[PBE0-D3(BJ)//ωB97X-D3(BJ)] gas-phase dissociative ionization e⁻ + MoCpCl2 → MoCl2⁺ + Cp + 2 e⁻ (remark: not checked against measurements): thermochemical threshold Eth(0 K) = 12.38 eV
[RPBE on r2SCAN geometries] Si2Ti (Fddd), Ag(Ti) (remark: not checked against measurements): Ag impurity formation energy, referenced to bulk Ag and bulk Ti = 3.40 eV
[HSE06] diamond cubic Si, (Au(Si)–H(i)) defect complex, charge 0, spin 1, about Cs symmetry, nucleus: H with 1 Si at 1.69 Å and 1 Au at 1.71 Å, part of the defect, 1.71 Å from the atom with the most spin (remark: the ground state is unsure): isotropic ¹H HFCC a_iso = -15.0 MHz, ¹H anisotropic hyperfine constant b (A∥ = a + 2b) = 1.39 MHz, Voronoi atomic spin population ρ = 0.051 electrons, l = 0 projected spin population in the atom's PAW sphere = -0.007 electrons, l = 1 component of the spin population in the atom's PAW sphere = 0.002 electrons
[LC-ωPBE-D3(BJ)/SMD//B3LYP-D4] the aqueous cleavage of the Hf-O bond of Hf(OH)3-OZr(OH)3 (a cluster model of doped or mixed HfO2) by F⁻, 3 further explicit waters, etchant at 1 mol/L, a path on which the metal first binds the new group (remark: this method missed its lab check; includes the metal's uptake of water; the metal may hold too few waters; forms with a further bridge, which can be much lower, were left out): product-complex free energy at 25 °C, referenced to the free reactants = -66.8 kJ mol⁻¹
[HSE06 ΔSCF on r2SCAN geometries] wurtzite AlN, (V(Al)–V(N)) defect complex, charge -2, atom: Al with 3 N at 1.90 to 1.91 Å, 1.8 Å from the defect (remark: such values missed their lab check, which had only other elements): Al 2p binding energy shift with respect to the pristine bulk = -0.62 eV
[rev-vdW-DF2//r2SCAN+rVV10] non-crystalline SiO2 with 4.1 surface OH groups per square nanometer, reaction O-H* + RuO4 → O-RuO3(OH)* at a full inhibitor layer of trimethoxy(propyl)silane (bound by Si(nPr)(OMe)3 + H* → SiC5H13O2* + CH4O; 2.8 per nm²), 1.45 nm² supercell (remark: not checked against measurements; an unconfirmed saddle; one patch of a glass that a learned potential made; the slab has a lower form): apparent activation energy relative to the separated reactants = 1.67 eV, barrier height measured from the adsorbed state = 1.97 eV, shift of the transition-state energy by the inhibitor, inhibited less uninhibited surface, each at its best site = 0.96 eV
[rev-vdW-DF2] bare monoclinic ZrO2(-111), ordered monolayer of the carboxylic acid C13H26O2 (R-COOH → RCOO* + H*, R = dodecyl, H* on a surface anion), 4.51 molecules per nm², 2 per cell (remark: this kind of calculation missed its lab check; such tilts were far too large): tail tilt ⟨θ⟩ from the surface normal = 42.5 deg
[HSE06 (relaxed in HSE06)] nitrogen incorporated in place of oxygen in an amorphous oxide of In, Ga and Zn in the atomic ratio 10:1:1, 3-fold O site, pre-defect bonds to In of 2.09/2.15/2.18 Å (remark: a learned potential made the glass; not checked against measurements, and a related check on crystals missed; one site in one model): donor ionization energy (+1/0) = 0.61 eV, E_CBM - E(0/−1) = 0.28 eV, E(+1/−1) - E_VBM = 1.70 eV, E(+1/0) - E_VBM = 1.54 eV, acceptor ionization energy (0/−1) = 1.87 eV
[HSE06] Si dangling bond (Si_2O≡Si•) near the interface of the HfO2/SiO2 stack with Si(001) (model 2), 0.5 Å into the Si from interface 1, the upper (001) face of Si against SiO2, total charge +1, reaction: Si-H + H on an anion → bare Si + H2 (remark: one path at one site in one model; this method missed its lab check): Ea,rev = 0.72 eV
[HSE06+rVV10 on r2SCAN+rVV10 geometries] Mg (single atom) / free-standing pristine 1L GaS (remark: the same calculation in r2SCAN+rVV10 missed its lab check): binding energy at the global-minimum site with respect to the free atom, positive if bound = 0.18 eV, saddle-point energy for passing through, measured from the free-atom limit = 1.67 eV
[HSE06 on r2SCAN geometries] a-In-Zn-O (cation ratio In:Zn = 1:3), O atom (bonded to 2 In and 1 Zn; to 2 In and 2 Zn without the defect; 2.23 Å from the defect) at an O vacancy (charge +2; the missing O was bonded to 2 In and 2 Zn; nearest metals Zn at 1.8 Å, Zn at 2.4 Å, In at 2.6 Å, Zn at 2.6 Å and In at 2.7 Å) (remark: such values missed their lab check; a learned potential made the glass): ¹⁷O C_Q = 4.53 MHz
[harmonic transition-state theory on rev-vdW-DF2] reaction Rh(chd)* → Rh* + chd* on Rh(111), chd: 1,3-cyclohexadiene (remark: this method missed its lab check on barriers; DFT didn't follow the whole path): log10 of the rate constant of the forward reaction in s⁻¹ at 200 °C = 5.6, log10 of the rate constant of the forward reaction in s⁻¹ at 300 °C = 6.8, log10 of the rate constant of the forward reaction in s⁻¹ at 400 °C = 7.6, log10 kb (s⁻¹ per site, unit coverages) at 300 °C = 8.6